First-principles data

Task: estimate the HSE06 result for LaOSe in Cmce, orthorhombic.
Answer: theoretical minimum direct band gap 2.28 eV

Task: estimate the r2SCAN+U result for AlVO4 in P-1.
Answer: elastic shear modulus 60 GPa and Young's modulus (Y) 155 GPa

Q: What does r²SCAN give for Bi7Pt10O24 in P1?
A: The formation energy per atom is -0.87 eV atom⁻¹.

Q: What does r²SCAN give for Sc2ZrN3 in Immm?
A: The crystallographic density D_x is 5.33 g/cm³, the signed distance to the hull of all other phases (positive above) is -1 meV atom⁻¹, the cohesive energy is 6.83 eV atom⁻¹ and the density of states at the Fermi level is 0.19 per eV per atom.